Computed values

Ag6NiF8 (space group R-3); r2SCAN+U (remark: without LO-TO splitting); maximum zone-center phonon frequency (no LO-TO splitting): 430 cm⁻¹
Ti3Mn2Pt (space group P4/mmm); r2SCAN; intrinsic resistivity at 300 K: 12.0 μΩ-cm
α′-Ga2S3 (space group Cc); r2SCAN; highest polar LO phonon frequency: 432 cm⁻¹; vs observed: Ga2S3 (γ, F-43m): zone-centre LO phonon 10.8 THz (298 K, infrared reflectivity)
Han purple (BaCuSi2O6) (space group I4/mmm); r2SCAN; E_f: -2.69 eV per atom